iron trialuminide (FeAl3) (#136) by r2SCAN → magnetic moment 0.00 μB per atom
BaCu2Sb2 (P4/nmm) by HSE06 → calculated band gap 0.00 eV
Cu2CdSiTeS3 (#8) by r2SCAN+rVV10 → density 4.90 g/cm³, energy above competing phases 52 meV/atom, cohesive energy 3.76 eV/atom
CNSOF5(010) surface (#62) by r2SCAN+rVV10 → surface energy 0.10 J/m²
rock-salt MgS (Fm-3m), C on S's site by r2SCAN, against HSE06's band edges → defect's donor level, below the conduction-band bottom 2.44 eV, defect's acceptor level, above the valence-band top 1.61 eV, defect's deepest level, from the nearer band edge 1.82 eV, peak of the defect's emission 1.22 eV, defect's classical barrier to capture 0.48 eV
Fe2IrGa intermetallic (#216) by r2SCAN+rVV10 → bulk modulus 206 GPa
Ti2Ge3Si (Pmma), (113) surface by PBEsol → surface energy 1.39 J/m²
lithium hafnium sulfide Li4Hf3S8 (#166) by r2SCAN+rVV10 → shear modulus 20 GPa, Young's modulus 53 GPa